At the r2SCAN+rVV10 level, the manganese indium gallium arsenide Mn3InGaAs4 in Cmmm, No. 65 shows a ρ of 6.47 g/cc, an energy relative to competing phases of 287 meV/atom, an E_coh per atom of 3.27 eV per atom and a density of states at the Fermi energy of 0.45 per eV per atom.

At the r2SCAN level, the copper hafnium oxide Cu3HfO5 in P2_1, No. 4 shows a maximum local moment m_max of 0.61 Bohr magnetons, a net magnetization of 0.00 T and a lowest energy among non-FM spin configurations, referenced to FM of -67 meV per magnetic atom.

At the r2SCAN level, the cerium manganese iron boride CeMnFeB6 in Imm2, No. 44 (no spin) shows a volume per atom of 9 Å³ per atom.

At the r2SCAN+rVV10 level, a (001) slab of sodium lithium mercury germanide NaLiHgGe in P-1, No. 2 shows a surface energy σ of 0.4 J m-2.